Calculated properties

## MgO, Li_Mg, lowest-energy structure taken separately for each charge
DD-r2SCAN results
remark: not checked against measurements
diagonal component of the isotropic elastic dipole tensor, P_11 = P_22 = P_33 (charge state -1, E_F at VBM, positive for lattice expansion): 0.3 eV

## B2 NiAl (Pm-3m), Ta_Al
r²SCAN results
remark: not checked against measurements
isotropic elastic dipole (positive for lattice expansion): 7.5 eV

## Si, Co_i, lowest-energy structure on the migration pathway
PBEsol results
remark: the same calculation in r2SCAN missed its lab check
diagonal component of the isotropic elastic dipole tensor, P_11 = P_22 = P_33 (charge state +1, E_F at VBM, positive for lattice expansion): 0.1 eV

## B2 RuAl (Pm-3m), Pd on Ru's site
PBEsol results
remark: not checked against measurements
isotropic elastic dipole (positive for lattice expansion): 1.2 eV

## diamond-cubic Ge (Fd-3m), Mg on Ge's site, in its lowest form at each charge
r²SCAN results
diagonal component of the isotropic elastic dipole tensor, P_11 = P_22 = P_33 (charge state -2, E_F at VBM, positive for lattice expansion): 5.4 eV

## GaAs, P_Ga, lowest-energy structure taken separately for each charge
DD-r2SCAN results
diagonal component of the isotropic elastic dipole tensor, P_11 = P_22 = P_33 (charge state +2, E_F at VBM, positive for lattice expansion): 0.5 eV

## zinc-blende SiGe (F-43m), interstitial Zn, an ordered alloy, in its lowest form at each charge
r²SCAN results
remark: not checked against measurements
one third of the trace of the isotropic elastic dipole tensor, Tr(P)/3, in the 0 charge state (positive if the defect expands the lattice): 6.9 eV

## rock salt TiC, B_i, lowest-energy structure on the migration pathway
PBEsol results
remark: not checked against measurements
isotropic elastic dipole (positive for lattice expansion): 11.6 eV

## W, Ge_W
PBEsol results
remark: this method missed its lab check
isotropic elastic dipole (positive for lattice expansion): -2.8 eV

## NiSi2 (Fm-3m), Ta_Ni
PBEsol results
remark: not checked against measurements
isotropic elastic dipole (positive for lattice expansion): 13.6 eV